oxygen vacancy near the a-ZrO2/a-Al2O3 interface, a-Al2O3 side, 3.1 Å from interface 2, site with 3 Al nearest neighbors by HISS (remark: one site in one model; a metastable level in HSE06; the defect moves or rebonds away from this site; not converged with the cell's size; a lower structure may be missing; the same calculation in HSE06 missed its lab check) → Et − Ev (+2/+1), a-ZrO2 5.53 eV